Simulation summary

Calculations on Mn on Si's site in diamond cubic Si in Fd-3m (charge -2, spin 5/2, about Td symmetry, nucleus: Si with 4 Si at 2.34 to 2.36 Å, 5.96 Å from the atom with the most spin, mean of 12 alike) with DD-PBE0 on HSE06 geometries yield a Voronoi spin population of the atom of 0.013 electrons.

With PBEsol on HSE06 geometries, we obtain for the B_C-O_i associate in 4H-silicon carbide (4H polytype, charge 0, spin 1/2, on the hexagonal site of C, about Cs symmetry, nucleus: Si with 4 C at 1.88 to 1.89 Å, 4.66 Å from the atom with the most spin) (remark: this charge is never the stable one) a Voronoi spin population of the atom of 0.030 electrons.

Calculations on C on O's site next to C on O's site in monoclinic HfO2 in P21/c (charge +1, spin 1/2, on the O site with 3 Hf at a mean 2.08 Å and the O site with 3 Hf at a mean 2.08 Å, about C1 symmetry, nucleus: Hf with 6 O at 2.04 to 2.25 Å and 1 C at 2.33 Å, 3.25 Å from the atom with the most spin) with DFT-HSE06 yield a Voronoi spin population of the atom of 0.052 electrons, a local s-channel spin population (PAW-sphere projection) of 0.002 electrons, a p-projected spin magnetization within the atom's PAW sphere of 0.003 electrons and a Nd↑ − Nd↓ in the atom's PAW sphere of 0.046 electrons.

Calculations on v_Ge in diamond-cubic germanium in Fd-3m, No. 227 (at the measured lattice, charge -2, spin 1, about C3v symmetry, nucleus: Ge with 4 Ge at 2.45 to 2.47 Å, 4.27 Å from the atom with the most spin, mean of 6 alike) with r2SCAN on HSE06 geometries (remark: the ground state is unsure; probably depends on the cell's size; sensitive to the k-mesh) yield a Voronoi spin population of the atom of 0.035 electrons.

With PBEsol on HSE06 geometries, we obtain for the P_Ge-v_Si associate in zinc-blende Si0.5Ge0.5 (an ordered alloy, charge -2, spin 1/2, about Cs symmetry, nucleus: Si with 4 Ge at 2.40 to 2.41 Å, 6.22 Å from the atom with the most spin, mean of 2 alike) a Voronoi spin population of the atom of 0.009 electrons.

With DFT-HSE06, we obtain for a vacancy of Si next to interstitial Li in α-quartz SiO2 in P3221 (charge -2, spin 1/2, about C1 symmetry, nucleus: Si with 4 O at 1.59 to 1.65 Å, 3.59 Å from the atom with the most spin) (remark: HSE06, which gave the structure, may spread the hole too far) a Voronoi spin population of the atom of 0.010 electrons, a p-projected spin magnetization within the atom's PAW sphere of 0.004 electrons and a Nd↑ − Nd↓ in the atom's PAW sphere of 0.006 electrons.

Calculations on Se_O in InGaZnO4 (IGZO) in P2/m, No. 10 (Ga and Zn ordered in rows, charge +3, spin 1/2, on the O site with 1 Ga and 3 In at a mean 2.15 Å, about C1 symmetry, nucleus: Se with 1 O at 1.84 Å, 2 In at 2.50 to 2.89 Å and 1 Ga at 2.63 Å, part of the defect and with the most spin) with PBEsol on HSE06 geometries (remark: this charge is never the stable one) yield a Voronoi spin population of the atom of 0.421 electrons.

Calculations on the O_i-O_i associate in ordered Hf0.5Zr0.5O2 in Pc, No. 7 (polar orthorhombic phase, Hf and Zr in alternate (001) planes, charge +1, spin 1/2, about C1 symmetry, nucleus: O with 1 O at 1.32 Å, 1 Zr at 2.18 Å and 1 Hf at 2.19 Å, part of the defect and with the most spin) with r2SCAN on HSE06 geometries (remark: this charge is never the stable one) yield a Voronoi spin population of the atom of 0.456 electrons.